Computed values

According to r2SCAN+rVV10, triclinic Zn$_7$Cd$_3$Cl$_{16}$ (space group P$\bar{1}$) has a density of 3.60 g/cm³, an energy above competing phases of 33 meV/atom and a cohesive energy of 2.70 eV/atom.